At the PW6B95-D3(BJ)//ωB97X-D3(BJ) level, the pre-reaction complex of the gas-phase protolysis SiH2Cl2 + (CH3)2NNH2 → SiHCl2NHN(CH3)2 + H2 (S = 0) (remark: not checked against measurements) shows a H_rel (298 K, separated reactants as zero) of -32.5 kJ/mol.
At the HSE06 on r²SCAN+rVV10 geometries level, t-Hf0.5Zr0.5O2 (space group P42/nmc) co-doped with 12.5% Al and 6.25% Si on cation sites plus 3.12% compensating V_O per O site (zero stress, one Hf13Zr13Al4Si2O62 special quasirandom structure (SQS)) (remark: the same calculation in r2SCAN+rVV10 missed its lab check; the polar phase is strongly distorted; the tetragonal cell is distorted, and is tetragonal only on average) shows an E − E_Pca2_1 of -112.3 meV per formula unit.
According to r²SCAN, an O atom (bonded to 1 In and 2 Ga; 1.80 Å from the defect) at interstitial H (charge +1; as a hydroxyl; nearest metals In at 2.3 Å, Ga at 2.4 Å, In at 2.5 Å, Ga at 2.6 Å and Ga at 2.9 Å) in InGaZnO4 with an amorphous structure (remark: such values missed their lab check; a learned potential made the glass) has a ¹⁷O quadrupolar coupling constant C_Q of 4.71 MHz and a ηQ of 0.21.
According to r²SCAN-D4//ωB97X-D3(BJ), the ligand-exchange pathway from SiHCl3 + AlH3 to SiH2Cl2 + AlH2Cl in the gas phase (remark: not checked against measurements) has a molar reaction enthalpy ΔrH at T = 298 K of -70.8 kJ/mol.
At the r²SCAN level, an O atom (neighbours Ga at 1.88 Å (which has 5 O), Ga at 1.89 Å (4 O), Ga at 1.90 Å (3 O); 2.93 Å from the defect) at an O vacancy (charge +1; the missing O was bonded to 1 In and 2 Ga; nearest metals Ga at 1.8 Å, Ga at 2.0 Å, In at 3.1 Å, Ga at 3.2 Å and Zn at 3.3 Å) in amorphous mixed oxide of indium, gallium and zinc in the atomic proportions 1:4:1 (remark: not checked against measurements; a learned potential made the glass; this form is never the stable one in HSE06) shows an A_iso(¹⁷O) of -62.7 MHz, a smallest-magnitude principal component of the oxygen-17 hyperfine interaction of -54.5 MHz, an intermediate-magnitude principal component of the oxygen-17 hyperfine interaction of -54.8 MHz and a ¹⁷O hyperfine coupling Azz (largest-magnitude principal value) of -78.8 MHz.
According to r²SCAN+rVV10, SiH4 adsorbate on the clean (10-10) surface of ruthenium (coverage 1.09 per nm², reacted: split into SiH (on Ru) and 3 × H (on Ru), 3 Si-H bonds opened) has a shortest adsorbate–surface Si–Ru distance of 2.42 Å and a shortest adsorbate–surface H–Ru distance of 1.83 Å.
According to rev-vdW-DF2, I loss from SiBr2I2* to give SiBr2I* and I* on the Si-terminated (10-11) facet of hexagonal-phase MoSi2 (remark: not checked against measurements; the surface itself rearranges) has a reaction energy with each species adsorbed separately of -1.45 eV.
According to rev-vdW-DF2//r²SCAN+rVV10, the reaction [C2H3O2]* + Ru(acac)3 → acac* + [C2H3O2]Ru(acac)2 (Ru(acac)3 = tris(acetylacetonato)ruthenium) at a full inhibitor layer of acetic acid (bound by AcOH + OH* → C2H3O2* + H2O; 3.4 per nm²), less one molecule per cell, on amorphous SiO2 with 4.1 OH per nm² (1.45 nm² cell) (remark: not checked against measurements; crowded by its periodic images; one patch of a glass that a learned potential made; the slab has a lower form) has a transition-state energy relative to the adsorbed state of 2.23 eV.
According to PBEsol on r²SCAN+rVV10 geometries, anatase TiO2:Sr (1 Sr replacing Ti, 1 O vacancy, 8-formula-unit cell) (most stable of the configurations tested, unstressed, P1 space group, axes in the ideal anatase setting with a ≤ b) (remark: this method missed its lab check; the anatase cell is probably only metastable; the anatase cell is partly reconstructed) has a high-frequency dielectric constant along a of 5.78, an ε∞ (E ∥ b) of 5.20 and a clamped-ion dielectric constant in the c direction of 5.51.
According to rev-vdW-DF2, SiI2N(C(CH3)(NCH3))(CH3) adsorbed on Co/Si-terminated CoSi2(110) (remark: some starts fell apart, so it may be short-lived) has a q_ads (Bader) of -0.31 e, a work-function difference between the surface with and without the adsorbate, one adsorbate per 1.21 nm² of -0.82 eV and a highest unscaled harmonic adsorbate frequency ω_max of 3068 cm^-1.
According to rev-vdW-DF2 with spin-orbit coupling, bilayer MoSe2 (bottom)/MoSSe (top, Se-Mo-S going up) with stacking sequence AbA BaB (stacking listed bottom to top, anions in uppercase, layers strained to a common in-plane lattice constant) (remark: not checked against measurements) has a computed band-gap energy of 1.15 eV.
At the detailed balance with unit sticking on RPBE//rev-vdW-DF2 level, CH3OH adsorbed on Sc/Si-terminated ScSi(010) (axes c < a < b) (remark: the same calculation in rev-vdW-DF2 missed its lab check on binding energies; the program warned about an electronic state) shows a log10(k_des/s⁻¹) at 200 °C of 11.3, a log10(k_des/s⁻¹) at 300 °C of 12.0 and a log10(k_des/s⁻¹) at 400 °C of 12.5.
At the LAK on r²SCAN geometries level, an O vacancy (charge +1; the missing O was bonded to 2 Ga and 1 Zn; nearest metals Ga at 1.6 Å, Zn at 2.6 Å, Ga at 2.7 Å, Ga at 3.1 Å and Zn at 3.2 Å) in amorphous Ga-Zn-O with Ga:Zn = 1:1 (remark: not checked against measurements; a learned potential made the glass; this form is never the stable one in HSE06) shows an overall ESR hyperfine broadening from In, Ga and H nuclei (standard deviation σ) of 175.2 mT, a residual In, Ga and H hyperfine-induced ESR width without the dominant nucleus (SD of the full spectrum about its centre) of 4.0 mT and a PR_spin (fraction of cell, ≈160 atoms) of 0.024.
According to binary-encounter-Bethe (BEB) theory on Hartree-Fock orbitals with an ωB97M-V threshold, gaseous CaH2 (name: calcium dihydride) (remark: not checked against measurements) has a total cross section for ionization by electron impact at 10 eV of 0.729 Å², a total cross section for ionization by electron impact at 12 eV of 1.90 Å², a total cross section for ionization by electron impact at 15 eV of 3.29 Å², a total cross section for ionization by electron impact at 20 eV of 4.72 Å², a total cross section for ionization by electron impact at 30 eV of 5.83 Å² and a total cross section for ionization by electron impact at 50 eV of 5.89 Å².
At the RPBE//rev-vdW-DF2 level, scission of chemisorbed CH2C(CH)CH into adsorbed CH2C(C)CH and adsorbed H on CsCl-type RuSi(110) with Ru/Si termination shows an Ea from the adsorbed reactant of 0.62 eV.
At the r²SCAN+rVV10//rev-vdW-DF2 level, the formation of Al(N(CH3)2)2F* and TiF3* from Al(N(CH3)2)2* and TiF4* on the Al termination of γ-TiAl(110) (remark: the same calculation in rev-vdW-DF2 missed its lab check; the slab's lower magnetic state isn't used) shows an activation energy relative to the separately adsorbed reactants of 0.48 eV.
At the scalar-relativistic PBE0 level, an isolated pair of neutral Fe and Ta atoms (lowest electronic state found, relative to the separate atoms) (remark: not checked against measurements) shows an energy relative to the separated atoms at R = 0.3 Å of 10387.1 eV, an energy relative to the separated atoms at R = 0.35 Å of 6883.4 eV, an energy relative to the separated atoms at R = 0.4 Å of 4648.6 eV, an energy relative to the separated atoms at R = 0.45 Å of 3225.1 eV, an energy relative to the separated atoms at R = 0.5 Å of 2301.2 eV and an energy relative to the separated atoms at R = 0.6 Å of 1235.1 eV.
At the optB86b-vdW level, a 7-layer stack of BN in Ab Bc Ca Ab Bc Ca Ab stacking (sites lettered from the bottom, anions in capitals) (remark: not checked against measurements) shows a VBM relative to the vacuum level above of -5.136 eV and a conduction-band minimum (CBM) measured from the upper-surface vacuum level of -1.556 eV.
According to GGA-PBEsol, a single Cu adatom on W(110) with Ag in a quarter of its top layer (remark: not checked against measurements; the added element's arrangement is assumed) has a minimum activation energy for surface diffusion by hopping of 0.689 eV and an adatom–surface atom exchange barrier, Eex of 0.524 eV.
According to HSE, Ca interstitial migration in ferroelectric orthorhombic hafnia (path: the lowest for long-range travel along one line, charge +2) (remark: depends on the cell's size; not checked against measurements) has a migration energy barrier of 2.40 eV.
At the r²SCAN+rVV10 level, the reaction SiH2Cl2(g) + H* → SiH2Cl* + HCl(g) (exchange with a surface group; the two bonds swap partners) at a surface Ge atom on Ge(110):H (cell cross-section 1.36 nm² parallel to the surface) shows a zero-point energy correction to the activation energy from the adsorbed state of -0.07 eV, a ZPE correction to the transition state energy, referenced to the separated reactants of -0.06 eV, a ΔE_ZPE of adsorption, prior to reaction of 0.01 eV and a ZPE correction to the reaction energy, separated reactants → separated products of -0.05 eV.
According to one-shot HSE06 on r²SCAN+rVV10 orbitals and geometries, a freestanding ZrO2 membrane with (010) faces and 6 cation layers, derived from the polar oIII polymorph (Pca2_1) (P ∥ c, 2 × (O → 2 F) per face, 27 Å² cell) (remark: not checked against measurements) has an energy of the parent bulk crystal relative to the bulk monoclinic (P21/c) phase of 62.4 meV per cation.
According to transition-state theory on rev-vdW-DF2//r²SCAN+rVV10 (no better than guessing on published processes), the initial uptake of tetrakis(dimethylamido)molybdenum with no inhibitor on amorphous MoO3 with 4.1 OH per nm² (a model of molybdenum's native oxide) versus amorphous SiO2 with 4.1 OH per nm² (precursor at 10 Pa) (remark: this method missed its lab check on sticking probabilities; first steps on ideal surfaces, not a film's selectivity; one patch of a glass that a learned potential made; the slab has a lower form; this approach missed its lab check on selectivity; uptake on SiO2 may be too high; uptake on oxidised Mo may be too high) has a log₁₀ of the uptake-rate ratio of oxidized Mo to SiO2 at 150 °C of 0.0, a log₁₀ of the uptake-rate ratio of oxidized Mo to SiO2 at 250 °C of 0.0 and a log₁₀ of the uptake-rate ratio of oxidized Mo to SiO2 at 350 °C of 0.0.
At the r²SCAN level, Ge on the Sc site in cubic scandia in Ia-3, #206 (substitutional site 8a, coordination number 6 with O ligands, mean bond length at the site 2.12 Å) shows a Bader charge of the Ge atom in charge state +1 of 2.51 e and a Bader charge of the Ge atom in charge state -1 of 1.35 e.
At the harmonic transition-state theory on optB88-vdW//rev-vdW-DF2 level, the reaction COH* → OH* + C* on N-terminated ε-TaN(10-11) (remark: the same calculation in rev-vdW-DF2 missed its lab check on barriers) shows a log10 kf(200 °C) in s⁻¹ of 6.1, a log10 kf(300 °C) in s⁻¹ of 7.3, a log10 kf(400 °C) in s⁻¹ of 8.1 and a log10 of the site-normalized backward rate constant in s⁻¹ at unit coverages, 300 °C of -4.8.
At the B2GP-PLYP-D3(BJ)//ωB97X-D3(BJ) level, the gas-phase dissociation Pd(O2CH) → Pd + O2CH (remark: not checked against measurements) shows a bond strength (BDE, 0 K) of 3.03 eV.
According to HSE06 on r²SCAN geometries, a Zn atom (bonded to 4 O; 3.50 Å from the defect) at an O vacancy holding two H (charge 0; as two H on metals; the missing O was bonded to 2 In and 1 Zn; nearest metals Zn at 1.9 Å, In at 2.0 Å, In at 2.1 Å, In at 3.1 Å and In at 3.4 Å) in amorphous In-Zn oxide (In:Zn = 1:1) (remark: such values missed their lab check; a learned potential made the glass; includes a lasting rearrangement of the glass) has a C_Q (e²qQ/h) of ⁶⁷Zn of -27.8 MHz.
According to transition-state theory on r²SCAN+rVV10, the reaction N-H* + MoF6 → N-MoF5* + HF on AlN(0001), with NH2 on three in four of the top Al atoms and NH3 on the rest (1.00 nm² cell, gas at 10 Pa) (remark: this method missed its lab check on sticking probabilities; a lower path may exist; a proton moves first, over the path's highest saddle; includes a surface proton's move; other bonds change too; the polar slab has an unscreened field) has a log10 of the net turnover frequency in s⁻¹ at 150 °C, neglecting competing reactions of -0.1, a log10 of the net turnover frequency in s⁻¹ at 250 °C, neglecting competing reactions of -0.3, a log10 of the net turnover frequency in s⁻¹ at 350 °C, neglecting competing reactions of -0.3 and a log10 of the net turnover frequency in s⁻¹ at 450 °C, neglecting competing reactions of -0.4.
At the rev-vdW-DF2//r²SCAN+rVV10 level, the reaction La* + 3 F* + SiBr4(g) → La vacancy + LaF2Br(g) + SiFBr3(g) at a top La atom (originally bonded to 9 F) on LaF3(0001) (1.33 nm² cell) (remark: r2SCAN+rVV10 missed its lab check on which materials etch) shows an overall reaction energy per atom removed of 4.85 eV.
According to r²SCAN+rVV10//rev-vdW-DF2, the reaction (CH3)3CN* → CH3C(CH2)(CH3)N* + H* on Si-terminated Mo3Si(110) (remark: not checked against measurements) has a reaction energy with each species adsorbed separately of 0.25 eV.
According to r²SCAN, cation–anion codoped Pca2₁ ZrO2 (Sc on 12.5% of cation sites, F on 6.25% of anion sites) (mechanically free, single Zr28Sc4O60F4 SQS, monodomain, long axis as 1, polarization as 3, sign of P taken from the fluorite reference) (remark: not checked against measurements) has a piezoelectric coefficient e33 of -1.17 C/m2, a piezoelectric coefficient e31 of -1.70 C/m2, a piezoelectric coefficient e32 of -1.67 C/m2, a piezoelectric coefficient e15 of -0.33 C/m2 and a piezoelectric coefficient e24 of 0.58 C/m2.
According to GGA-PBEsol, V/N co-substituted anatase TiO2 with 2 V on the Ti sublattice and 2 N on the O sublattice per 8 f.u. (lowest-energy config. found, stress σ = 0) (remark: the same calculation in r2SCAN+rVV10 missed its lab check; these methods wrongly put other TiO2 phases below rutile) has an E_rel (rutile reference) of -73.7 meV per formula unit.